Simulation summary

- aluminum nitride (AlN), Ge-O pair (Ge_Al–O_N), charge +1, spin 1/2, about Cs symmetry, nucleus: N with 1 Ge at 1.89 Å and 3 Al at 1.90 to 1.93 Å, 1.89 Å from the atom with the most spin, mean of 2 alike: r2SCAN on HSE06 geometries (remark: this charge is never the stable one) CQ(¹⁴N) 1.90 MHz, Voronoi atomic spin population ρ 0.088 electrons